Computed values

With vdW-DF, we obtain for a neutral Li-on-Nb antisite in Li2NbBiO6 in R3 (40-atom cell, from the pure elements) (remark: doubtful: it includes the strain energy of another functional's geometry) an energy of formation of 10.00 eV.
With vdW-DF2, we obtain for As₂GaIn₂Sb(100) in Imm2 (4.3 Å thin film) an ionisation energy of 5.07 eV.
With DFT (PBE), we obtain for AlAs a calculated direct band gap of 2.145 eV. As measured, AlAs (F-43m) has a smallest direct gap of 2.95 eV (zincblende, 300 K).
Calculations on GeSiSn(100) in Imm2 (H-terminated 4.1 Å slab) with DFT (PBE) yield an electron affinity (EA) of 3.05 eV.